Calculations on rhombohedral Pb2Ge2STe3 (R3m) (+2.4% biaxial strain in the (0001) plane) with HSE06 yield a cell parameter a of 4.383 Å, a c of 43.13 Å, a density ρ of 6.764 g cm⁻³, an average nearest-neighbor distance of 2.936 Å, a minimum first-shell distance around S of 2.853 Å and a first-shell S bond distance (max.) of 3.077 Å. With GGA-PBEsol, we obtain for tetragonal MgCd2WN4 (I-42m) a calculated bandgap of 1.4 eV. Calculations on Sc2TeSe3 (P1) (-4.5% biaxial strain in the (010) plane) with PET-OMat-S (machine-learned potential) yield a frequency of the lowest Γ-point optical mode (negative values denote imaginary frequencies) of 42.03 cm-1. Calculations on cubic Mn3ZnC (Pm-3m) (-2.4% biaxial strain in the (110) plane) with HSE06 yield an atomic volume of 13 Å³/atom. With HSE06, we obtain for rhombohedral Al5AsSb4 (R3m) (+2.25% shear strain between [0001] and [11-20]) a calculated bandgap of 1.1 eV. With PET-OMAD-S (machine-learned potential), we obtain for rhombohedral Pb4CdSe5 (R-3m) a ΔH_f of -0.5 eV per atom. With mBEEF, we obtain for trigonal Ta4WC2N3 (P3m1) a calculated bandgap of 0.0 eV. With r²SCAN, we obtain for trigonal Cd7HgS8 (P3m1) a reciprocal of the direction-averaged inverse hole effective mass of 0.421 mₑ.